DFT results

monoclinic Sr$_{3}$Ge$_{2}$Sb$_{4}$ [P2$_{1}$/c] by r2SCAN+rVV10 → V/N 33 Å³/atom